Sr3Al2As4 (C2/c) | r²SCAN | band edge's slope at 300 K (conduction edge at a fixed lattice): -0.21 meV/K | band edge's zero point shift (conduction edge at a fixed lattice): -43 meV | band edge's shift at 300 K (conduction edge at a fixed lattice): -86 meV
rhombohedral boron carbide | r²SCAN | band edge's slope at 300 K (valence edge at a fixed lattice): 0.10 meV/K | band edge's zero point shift (valence edge at a fixed lattice): 162 meV | band edge's shift at 300 K (valence edge at a fixed lattice): 173 meV
hexagonal ordered W₀.₂₅Mo₀.₇₅Se₂ (P6̄m2) | r²SCAN | band edge's slope at 300 K (valence edge at a fixed lattice): 0.01 meV/K | band edge's zero point shift (valence edge at a fixed lattice): 4 meV | band edge's shift at 300 K (valence edge at a fixed lattice): 6 meV
rhombohedral boron subphosphide (B₆P) (R3̄m) | r²SCAN | band edge's slope at 300 K (conduction edge at a fixed lattice): -0.10 meV/K | band edge's zero point shift (conduction edge at a fixed lattice): -77 meV | band edge's shift at 300 K (conduction edge at a fixed lattice): -89 meV
trigonal SrZn₂As₂ (P3̄m1) | r²SCAN | band edge's slope at 300 K (conduction edge at a fixed lattice): -0.06 meV/K | band edge's zero point shift (conduction edge at a fixed lattice): -20 meV | band edge's shift at 300 K (conduction edge at a fixed lattice): -32 meV
monoclinic boron disulfide (BS₂) (P2₁/c) | r²SCAN | band edge's slope at 300 K (conduction edge at a fixed lattice): -0.27 meV/K | band edge's zero point shift (conduction edge at a fixed lattice): -86 meV | band edge's shift at 300 K (conduction edge at a fixed lattice): -135 meV
karrooite (MgTi2O5) (Cmcm) | r²SCAN | band edge's slope at 300 K (conduction edge at a fixed lattice): -0.08 meV/K | band edge's zero point shift (conduction edge at a fixed lattice): -253 meV | band edge's shift at 300 K (conduction edge at a fixed lattice): -257 meV
cubic Sc₄C₃ (I4̄3d) | r²SCAN | band edge's slope at 300 K (conduction edge at a fixed lattice): -0.14 meV/K | band edge's zero point shift (conduction edge at a fixed lattice): -56 meV | band edge's shift at 300 K (conduction edge at a fixed lattice): -78 meV
monoclinic ErBiSe₃ (P2₁/m) | r²SCAN | band edge's slope at 300 K (conduction edge at a fixed lattice): -0.16 meV/K | band edge's zero point shift (conduction edge at a fixed lattice): -40 meV | band edge's shift at 300 K (conduction edge at a fixed lattice): -75 meV
SrZrO3 (Pnma) | r²SCAN | band edge's slope at 300 K (conduction edge at a fixed lattice): -0.02 meV/K | band edge's zero point shift (conduction edge at a fixed lattice): -169 meV | band edge's shift at 300 K (conduction edge at a fixed lattice): -165 meV
rhombohedral Na₂BeGeCl₆ (R3) | r²SCAN | band edge's slope at 300 K (valence edge at a fixed lattice): 1.30 meV/K | band edge's zero point shift (valence edge at a fixed lattice): 445 meV | band edge's shift at 300 K (valence edge at a fixed lattice): 710 meV
BaCa2MgSi2O8 (P-3) | r²SCAN | band edge's slope at 300 K (valence edge at a fixed lattice): 0.74 meV/K | band edge's zero point shift (valence edge at a fixed lattice): 459 meV | band edge's shift at 300 K (valence edge at a fixed lattice): 592 meV